Calculated properties

rev-vdW-DF2 predicts that an ordered monolayer of the thiol C12H10S (R-SH → RS* + ½ H2, R = biphenyl-4-yl) on bare (111)-oriented copper surface (4.55 × 10¹⁴ molecules/cm², 2 per cell) (remark: this kind of calculation missed its lab check; without the metal adatoms that real thiolates bind) has a monolayer thickness (from the uncoated surface's top atom to the molecules', not counting H) of 10.2 Å.
PBEsol on HSE06 geometries gives a Cu interstitial in m-hafnium oxide (charge +2, spin 1/2, about Ci symmetry, nucleus: O with 1 Cu at 1.91 Å and 3 Hf at 2.15 to 2.21 Å, 1.91 Å from the atom with the most spin, mean of 2 alike) an isotropic ¹⁷O hyperfine coupling a of -34.0 MHz, an axial ¹⁷O hyperfine coupling b (A∥ = a + 2b) of -18.7 MHz, a quadrupole coupling eQVzz/h of ¹⁷O of -3.67 MHz and a net spin on the atom (in its Voronoi cell) of 0.112 electrons.
rev-vdW-DF2 gives atomic N adsorbed on θ-TaN(0001), with a full layer of NH in the places of the next N (coverage 1.12 per nm²) (remark: an idealized termination; a bond of the surface opens) a shortest bond from adsorbate N to surface Ta of 2.09 Å.
r2SCAN-D4/SMD//B3LYP-D4 with no outer waters predicts that the aqueous conversion of [SnCl(H2O)3]⁺ (seesaw, singlet) to [SnCl(H2O)2]⁺ (trigonal pyramidal, singlet) (balancing H2O in the liquid state) (remark: not checked against measurements) has a standard Gibbs energy change at 25 °C of 7.7 kJ/mol.
CCSD(T)//ωB97X-D3(BJ) gives the gas-phase electron-impact dissociative ionization e + SeO$_2$Br$_2$ → SeOBr$_2$⁺ + O + 2e (remark: not checked against measurements) a thermochemical threshold energy at 0 K of 12.79 eV.
DFT-r2SCAN predicts that an O atom (bonded to 2 In, 1 Ga and 1 Zn; 3.20 Å from the defect) at an O vacancy (charge 0; the missing O was bonded to 2 In and 1 Zn; nearest metals In at 1.7 Å, In at 2.0 Å, Zn at 2.6 Å, Ga at 3.4 Å and Ga at 3.7 Å) in amorphous form of InGaZnO$_4$ (remark: such values missed their lab check; a learned potential made the glass) has a quadrupole coupling C_Q of ¹⁷O of -1.80 MHz and a field-gradient asymmetry η of 0.84.
rev-vdW-DF2//r2SCAN+rVV10 predicts that the reaction MoCl5 → MoCl4* + Cl* at a full inhibitor layer of butylphosphonic acid (bound by BuPO3H2 → PC4H10O3* + ½ H2; 5.4 per nm²) on W (110), bare (surface cell area 1.48 nm²) (remark: not checked against measurements; an unconfirmed saddle; the adsorbed precursor is ionized, so this holds only at about one per cell) has an activation barrier (from the adsorbed state) of 1.25 eV.
scalar-relativistic LDA gives a neutral Kr atom interacting with a neutral La atom in vacuum (lowest potential curve found, separated-atom asymptote set to zero) (remark: not checked against measurements) an interaction energy (0.8 Å apart) of 583.8 eV, an interaction energy (0.9 Å apart) of 372.9 eV, an interaction energy (1 Å apart) of 249.6 eV, an interaction energy (1.1 Å apart) of 171.7 eV, an interaction energy (1.2 Å apart) of 119.6 eV and an interaction energy (1.3 Å apart) of 83.49 eV.